At the ωB97M-V//ωB97X-D3(BJ) level, F⁻ formation from gaseous CdF2 by electron-induced ion-pair dissociation, leaving CdF⁺ (remark: not checked against measurements) shows a thermodynamic threshold (T = 0 K) of 10.05 eV. At the PBE0-D3(BJ)//ωB97X-D3(BJ) level, the gas-phase dissociative electron attachment e⁻ + Al(tBu)3 → Al(tBu)2⁻ + tBu (remark: not checked against measurements) shows a thermodynamic threshold (T = 0 K) of 1.61 eV. According to ωB97M-V//ωB97X-D3(BJ), dissociative electron capture by gaseous TeO2(OH) to give TeO(OH)⁻ and atomic oxygen (remark: not checked against measurements) has a thermodynamic threshold (T = 0 K) of 0.82 eV. At the ωB97M-V//ωB97X-D3(BJ) level, the gas-phase dissociative ionization e⁻ + Hf(NEtMe) → Hf⁺ + NEtMe + 2 e⁻ (remark: not checked against measurements; spin-contaminated; an atom's spin-orbit lowering may be too small) shows a thermodynamic threshold (T = 0 K) of 10.28 eV. According to ωB97M-V//ωB97X-D3(BJ), the gas-phase dissociative ionization e⁻ + AsPhCl2 → AsCl2⁺ + Ph + 2 e⁻ (remark: not checked against measurements) has a thermodynamic threshold (T = 0 K) of 11.70 eV. At the ωB97M-V//ωB97X-D3(BJ) level, the gas-phase dissociative ionization e⁻ + SiMe(vinyl) → Si(vinyl) + CH3⁺ + 2 e⁻ (remark: not checked against measurements) shows a thermodynamic threshold (T = 0 K) of 12.95 eV. At the ωB97M-V//ωB97X-D3(BJ) level, dissociative electron attachment to gas-phase TaF4Cl yielding Cl⁻ and TaF4 (remark: not checked against measurements) shows a thermodynamic threshold (T = 0 K) of 0.66 eV. At the B2GP-PLYP-D3(BJ)//ωB97X-D3(BJ) level, the gas-phase ion-pair formation e⁻ + ZrCl2(NH2) → ZrCl(NH2)⁺ + Cl⁻ + e⁻ (remark: not checked against measurements) shows a thermodynamic threshold (T = 0 K) of 8.50 eV. At the PBE0-D3(BJ)//ωB97X-D3(BJ) level, the gas-phase electron-impact dissociative ionization Au(N2) + e⁻ → Au⁺ + N2 + 2e⁻ (remark: not checked against measurements) shows a thermodynamic threshold (T = 0 K) of 9.31 eV. According to ωB97M-V//ωB97X-D3(BJ), the gas-phase ion-pair formation e⁻ + BCl(PH3) → B(PH3)⁺ + Cl⁻ + e⁻ (remark: not checked against measurements; a ground state's spin is unsure; the neutral has a lower form) has a thermodynamic threshold (T = 0 K) of 8.08 eV. According to ωB97M-V//ωB97X-D3(BJ), the gas-phase ion-pair formation e⁻ + Mo(O)Et → MoEt⁺ (rearranged) + O⁻ + e⁻ (remark: not checked against measurements; unsure, as CCSD(T) disagrees) has a thermodynamic threshold (T = 0 K) of 11.07 eV. According to CCSD(T)//ωB97X-D3(BJ), the dissociative (e,2e) ionization of gas-phase ZrCl(NH2)2 to NH2⁺ and neutral ZrCl(NH2) (remark: not checked against measurements; a ground state's spin is unsure) has a thermodynamic threshold (T = 0 K) of 15.76 eV. At the r2SCAN-D4//ωB97X-D3(BJ) level, the gas-phase ion-pair formation e⁻ + SrI2 → SrI⁺ + I⁻ + e⁻ (remark: not checked against measurements) shows a thermodynamic threshold (T = 0 K) of 6.22 eV. At the B2GP-PLYP-D3(BJ)//ωB97X-D3(BJ) level, the gas-phase dissociative electron attachment e⁻ + tBuSH → tBu + SH⁻ (parent molecule: tert-butanethiol) (remark: not checked against measurements) shows a thermodynamic threshold (T = 0 K) of 0.78 eV. According to CCSD(T)//ωB97X-D3(BJ), the gas-phase dissociative ionization e⁻ + ZnHEt → ZnEt⁺ + H + 2 e⁻ (remark: not checked against measurements) has a thermodynamic threshold (T = 0 K) of 10.30 eV. According to CCSD(T)//ωB97X-D3(BJ), dissociative electron capture by gaseous MnOF2 to give MnF2⁻ and atomic oxygen (remark: not checked against measurements; some of this molecule's thresholds have a large triples correction; spin-contaminated) has a thermodynamic threshold (T = 0 K) of 1.63 eV. According to ωB97M-V//ωB97X-D3(BJ), Ti(OH)⁺ formation from gas-phase TiF(OH) (e⁻ + TiF(OH) → Ti(OH)⁺ + F + 2e⁻) (remark: not checked against measurements) has a thermodynamic threshold (T = 0 K) of 12.91 eV. At the r2SCAN-D4//ωB97X-D3(BJ) level, the gas-phase dissociative ionization e⁻ + InCl2(Me-amd) → InCl2⁺ + Me-amd + 2 e⁻ (Me-amd: N,N'-dimethylacetamidinato) (remark: not checked against measurements) shows a thermodynamic threshold (T = 0 K) of 11.50 eV. According to ωB97M-V//ωB97X-D3(BJ), the gas-phase dissociative ionization e⁻ + Ni(MeCp)H → NiH + MeCp⁺ + 2 e⁻ (remark: not checked against measurements; a ground state's spin is unsure) has a thermodynamic threshold (T = 0 K) of 10.65 eV. According to r2SCAN-D4//ωB97X-D3(BJ), the gas-phase ion-pair formation e⁻ + SnH2Me2 → SnHMe2⁺ + H⁻ + e⁻ (remark: not checked against measurements) has a thermodynamic threshold (T = 0 K) of 9.21 eV. According to CCSD(T)//ωB97X-D3(BJ), dissociative electron capture by gaseous SiFBr2I to give SiBr2I⁻ and atomic fluorine (remark: not checked against measurements) has a thermodynamic threshold (T = 0 K) of 3.18 eV. At the CCSD(T)//ωB97X-D3(BJ) level, the gas-phase dissociative ionization e⁻ + c-C3H6 → C3H5⁺ (SMILES [CH]1CC1) (rearranged) + H + 2 e⁻ (parent molecule: cyclopropane) shows a thermodynamic threshold (T = 0 K) of 11.42 eV. According to CCSD(T)//ωB97X-D3(BJ), the gas-phase dissociative electron attachment e⁻ + AsH2(SH) → AsH(SH) + H⁻ (remark: not checked against measurements) has a thermodynamic threshold (T = 0 K) of 2.16 eV. According to PBE0-D3(BJ)//ωB97X-D3(BJ), the gas-phase EI fragmentation pathway C5F12 + e⁻ → CF3CF2CF2CF2CF2 + F⁺ + 2e⁻ (parent molecule: perfluoropentane) has a thermodynamic threshold (T = 0 K) of 22.54 eV. According to CCSD(T)//ωB97X-D3(BJ), dissociative electron attachment to gas-phase GeF2 yielding F⁻ and GeF (remark: not checked against measurements) has a thermodynamic threshold (T = 0 K) of 2.32 eV. According to B2GP-PLYP-D3(BJ)//ωB97X-D3(BJ), the gas-phase ion-pair formation e⁻ + NbO(OMe) → NbO⁺ + OCH3⁻ + e⁻ (remark: not checked against measurements) has a thermodynamic threshold (T = 0 K) of 9.87 eV. At the ωB97M-V//ωB97X-D3(BJ) level, the gas-phase dissociative electron attachment e⁻ + WO(OMe)2 → WO(OMe)⁻ + OCH3 (remark: not checked against measurements; a ground state's spin is unsure) shows a thermodynamic threshold (T = 0 K) of 3.40 eV. At the B2GP-PLYP-D3(BJ)//ωB97X-D3(BJ) level, the gas-phase dissociative ionization e⁻ + ZnCpCl → ZnCp + Cl⁺ + 2 e⁻ (remark: not checked against measurements) shows a thermodynamic threshold (T = 0 K) of 17.18 eV. At the r2SCAN-D4//ωB97X-D3(BJ) level, MgBr⁻ formation through loss of neutral OH in DEA to gaseous MgBr(OH) (remark: not checked against measurements) shows a thermodynamic threshold (T = 0 K) of 2.97 eV. According to r2SCAN-D4//ωB97X-D3(BJ), the electron-induced ion-pair dissociation of gaseous TeH(SiH3) into SiH3⁺ and TeH⁻ (remark: not checked against measurements) has a thermodynamic threshold (T = 0 K) of 8.87 eV. At the PBE0-D3(BJ)//ωB97X-D3(BJ) level, the gas-phase dissociative electron attachment e⁻ + AlEtCl → AlCl + C2H5⁻ (remark: not checked against measurements) shows a thermodynamic threshold (T = 0 K) of 1.71 eV. At the B2GP-PLYP-D3(BJ)//ωB97X-D3(BJ) level, the gas-phase ion-pair formation e⁻ + Nb(OEt)4 → Nb(OEt)3⁺ + OEt⁻ + e⁻ (remark: not checked against measurements) shows a thermodynamic threshold (T = 0 K) of 7.69 eV.